Simulation summary

At the r²SCAN level, Zr3CdN (space group Pm-3m) shows a formation energy from the elements of -0.90 eV per atom.